Calculations on CsRb2CdF5 (Immm) (-2.25% (100) biaxial strain, out-of-plane dimension fixed) with HSE06+BSE yield a lowest direct exciton binding energy of 1.265 eV and a n(589 nm) with excitonic effects of 1.560.

With HSE06+BSE, we obtain for CH4N2S (Pmc21) (at 4 GPa) a lowest direct exciton binding energy of 0.778 eV and a n(589 nm) with excitonic effects of 2.142.